AgC4N3 in Ima2 was studied in HSE06+D3, where its computed band gap equals 4.87 eV. A (010)-oriented film of La2OS2 (approximately 8 Å thick, indexed in the ordered unit cell, with Se on the outermost S sites) was studied in PBEsol+D3(BJ), where its electron affinity equals 3.22 eV. Within HSE06, BaSn2O3 in C2/c (remark: doubtful) is found to have an electron effective mass of 0.58 m_e. Within PBEsol, a tetragonal NaO2Tl(101) slab in I41/amd, #141 (film thickness 4.3 Å) is found to have an ionization potential of 4.80 eV. Within r2SCAN, hexagonal Al3CoNi2Zr3 in P-62m, #189 is found to have a lattice constant a of 6.818 Å, a lattice constant c of 3.525 Å, a density of 6.213 g/cm³, a mean distance to the nearest neighbour of 2.569 Å and a mean distance from Zr to its 11 nearest neighbours of 2.866 Å. In experiments on undoped AgAlTe2 (chalcopyrite, I-42d), the band gap is 2.35 eV. A vanadium atom occupying an Ag lattice site in chalcopyrite AgAlTe2 (site fraction 1/8) was studied in r2SCAN0, where its computed widest gap near the Fermi level equals 1.792 eV, its computed gap between filled and empty levels equals 1.792 eV, its net spin moment of the cell equals 4 μB and its largest spin moment on one atom equals 3.240 μB. hexagonal AuGaN2Zr4 in P-6m2, #187 was studied in OFR2, where its density of states within about 0.2 eV of the Fermi level equals 0.467 states/eV per atom. Within r2SCAN, the (110) surface of RhPt4Al5 in P4/m (9.5 Å film) is found to have a mean distance to the nearest neighbour of 2.537 Å, a distance between the film's outermost nuclei of 8.404 Å and a shortest distance between two atoms of 2.495 Å. a tetragonal O4SeSr(001) slab in I41/a, #88 (film thickness 6.1 Å) was studied in HSE06, where its mean distance to the nearest neighbour equals 1.793 Å, its distance between the film's outermost nuclei equals 4.880 Å and its shortest distance between two atoms equals 1.634 Å. Within HISS+SOC, a monoclinic GeHgSe(100) slab in P21/m, #11 (film thickness 7.9 Å) is found to have a computed smallest direct gap of 1.155 eV. Within HSE06, a cubic Co2GaIr(110) slab in F-43m, #216 (film thickness 6.2 Å) is found to have a magnetic moment of 1.09 μB/atom. a tetragonal CuMgP(001) slab in P4/nmm, #129 (film thickness 6.1 Å) was studied in r2SCAN, where its surface energy equals 0.84 J/m2. Within rSCAN, hexagonal F6HfK2 in P-62m, #189 (remark: doubtful: it includes the strain energy of another functional's geometry) is found to have a formation energy of -3.67 eV/atom. a monoclinic RuSi2Sr(010) slab in P21/m, #11 (film thickness 8.1 Å) was studied in PBEsol, where its density of states within about 0.2 eV of the Fermi level equals 0.636 states/eV per atom. Within BEEF-vdW, a Cs atom occupying a Fr lattice site (Cs(Fr)) in orthorhombic Fr2Pd3Te4 in Fmmm, #69 (site fraction 1/8) (remark: doubtful: it includes the strain energy of another functional's geometry) is found to have a substitution energy of -0.14 eV. A vanadium atom occupying an Al lattice site in monoclinic AlO4W in C2/m, #12 (site fraction 1/8) was studied in r2SCAN, where its net spin moment of the cell equals 2 μB and its largest spin moment on one atom equals 1.582 μB. Within LDA, a trigonal CsKNa2Te2(10-10) slab in P-3m1, #164 (film thickness 18.5 Å) is found to have an ionization potential of 4.25 eV. a tetragonal BaNiP2V(100) slab in I-4m2, #119 (film thickness 7.7 Å) was studied in MACE-MPA-0 (machine-learned potential), where its surface energy equals 1.14 J/m2. Within r2SCAN, a monoclinic Ag6Pt5(100) slab in C2/m, #12 (film thickness 9.1 Å) is found to have a computed band gap of 0.00 eV. hexagonal Co2InNi2Sb in P-6m2, #187 was studied in PBEsol (remark: not the ground state), where its volume equals 13.4 Å³/atom. Within PBEsol, Re substituting for V in tetragonal scheelite BiVO4 in I41/a (1 in 4) (remark: doubtful) is found to have a substitution energy of 4.24 eV. orthorhombic AlCu8InLa2 in Immm, #71 was studied in BEEF-vdW (remark: doubtful: it includes the strain energy of another functional's geometry), where its formation energy equals -0.23 eV/atom. orthorhombic Co3PdSi4Zr2 in C222, #21 was studied in r2SCAN, where its density equals 6.916 g/cm³, its mean distance to the nearest neighbour equals 2.365 Å, its lattice constant a equals 5.318 Å, its lattice constant b equals 9.817 Å, its lattice constant c equals 5.317 Å and its mean distance from Co to its 4 nearest neighbours equals 2.258 Å. orthorhombic InNi6PdSbSn3 in Pmm2, #25 was studied in PET-OMat-S (machine-learned potential), where its bulk modulus equals 118 GPa. a rhombohedral InS2Te(11-20) slab in R-3m, #166 (film thickness 5.7 Å) was studied in r2SCAN, where its surface energy equals 0.39 J/m2. A neutral Zr-on-Ti antisite in Zr3TiN4 in P-1 (32-atom cell) was studied in BEEF-vdW, where its density of states within about 0.4 eV of the Fermi level equals 0.378 states/eV per atom. trigonal C3Ge4Si5 in P3m1, #156 was studied in r2SCAN+SOC, where its density of states within about 0.4 eV of the Fermi level equals 0.147 states/eV per atom. Within PBEsol, orthorhombic Hf2In5Lu in Cmmm, #65 is found to have a formation energy of -0.20 eV/atom. A neutral O-site vacancy (v(O)) in tetragonal LuNOV in P4/mmm, #123 (supercell of 32 atoms) was studied in HSE06, where its computed widest gap near the Fermi level equals 1.792 eV, its computed gap between filled and empty levels equals 1.792 eV, its net spin moment of the cell equals 0.000 μB and its largest spin moment on one atom equals 2.499 μB. a hexagonal Au3Cu3Ga(0001) slab in P63/m, #176 (film thickness 4.5 Å) was studied in vdW-DF3-opt1, where its work function equals 5.15 eV. The (100) surface of CoAu8 in I4/mmm (4.3 Å film) was studied in PBEsol+DMFT (remark: not the ground state), where its largest lasting moment of a d shell in the paramagnet equals 1.923 μB and its largest instantaneous moment of a d shell equals 1.991 μB. Within AM05, monoclinic AlGa2In3Te6 in Cm, #8 is found to have a density of states within about 0.4 eV of the Fermi level of 0.396 states/eV per atom.